Calculated properties

crystal, space group, case, functional, result
rhombohedral cobalt aluminide, R-3m, -, DFT (r2SCAN), density of states within about 0.2 eV of the Fermi level 0.771 states/eV per atom; mean Fermi velocity 3.292 10⁵ m/s; spin polarisation near the Fermi level -62.46 %; largest spin moment on one atom 1.163 μB
Ca2LaCP, P4mm, -1.5% biaxial strain in the (001) plane, rev-vdW-DF2, density of states within about 0.2 eV of the Fermi level 0.069 states/eV per atom